Within WC, Zn4CuIr3 [I4/mmm] is found to have a N(E) within ~0.4 eV of EF of 0.431 states/eV per atom. A neutral Fe vacancy (next to 6 Fe and 2 Ti) in TiFe7 [Im-3m] (32-atom cell) was studied in r2SCAN meta-GGA (remark: doubtful), where its N(E) within ~0.4 eV of EF equals 0.704 states/eV per atom, its spin polarization around the Fermi energy equals -50.70 %, its net spin magnetic moment per cell equals 60.98 Bohr magnetons and its max. atomic spin moment ms equals 2.782 Bohr magnetons. CaCu2AsSb [P3m1] was studied in r2SCAN meta-GGA, where its N(E) within ~0.4 eV of EF equals 0.460 states/eV per atom. The Li_Cu defect in CuAg5 [P-3m1] (substituted fraction x = 1/4) was studied in r2SCAN+rVV10, where its N(E) within ~0.4 eV of EF equals 0.238 states/eV per atom. ordered Si0.5Sn0.5 [Pmna] was studied in r2SCAN meta-GGA, where its N(E) within ~0.4 eV of EF equals 0.099 states/eV per atom. Within MS2, Cr3Si-type Nb3Sb is found to have a N(E) within ~0.4 eV of EF of 0.714 states/eV per atom. Within r2SCAN meta-GGA, the As_B⁰ defect in Ta3B2As [P63/mmc] (calculated in a cell of 36 atoms) is found to have a N(E) within ~0.4 eV of EF of 0.220 states/eV per atom. A neutral Ti vacancy in Ti6PtAu [Pm-3] (32-atom cell) was studied in DFT (PBEsol), where its N(E) within ~0.4 eV of EF equals 1.193 states/eV per atom. Within HSE06 hybrid DFT, Zn3Sb2 [P-1] is found to have a N(E) within ~0.4 eV of EF of 0.019 states/eV per atom. Within r2SCAN meta-GGA, CdIn3Mg4 [P4/mmm] is found to have a N(E) within ~0.4 eV of EF of 0.355 states/eV per atom. The Ni_Al⁰ defect (site 4 of 7) in Al7Ni3CoRh3 [P1] (calculated in a cell of 28 atoms) was studied in r2SCAN meta-GGA, where its N(E) within ~0.4 eV of EF equals 0.519 states/eV per atom. The Ga_Mo defect in MoN [P3m1] (substituted fraction x = 1/18) was studied in r2SCAN meta-GGA, where its N(E) within ~0.4 eV of EF equals 0.525 states/eV per atom.